Computed values

W₂Mn₄GeSi (P4/mmm)
functional: MACE-MPA-0 (machine-learned potential)
mean atomic volume: 12.4 Å^3/atom

Zn₂HgS₃ (zinc mercury sulfide) (Cmc2₁)
functional: r2SCAN meta-GGA
mean atomic volume: 21.5 Å^3/atom

intermetallic BaPtNiAl₅(100) surface (Imm2), 4.1 Å slab
functional: DFT (PBEsol)
vacuum work function: 3.29 eV

intermetallic HfPtPd₂(001) surface (Cmcm), 9.2 Å slab
functional: HSE12s
remark: doubtful
vacuum work function: 4.83 eV